Calculated properties

compound; symmetry; case; method; remark; result
La3FeBi; R3m; +2% biaxial strain in the (0001) plane; GGA-PBEsol; -; computed band gap 0.00 eV
AgCuSb; F-43m, cubic; -4.5% (001) biaxial strain; r2SCAN meta-GGA; doubtful; energy relative to the unstrained cell 22.86 meV/atom